DFT results

Crystal	Symmetry	Case	Method	Remark	Energy of formation [eV]
ordered In0.5Ga0.5Se0.75Te0.25	P3m1, trigonal	neutral vacancy on the Te sublattice (site 1 of 2), pure-element reservoirs, 48-atom supercell	HSE06+D3(BJ)	doubtful: it includes the strain energy of another functional's geometry	2.90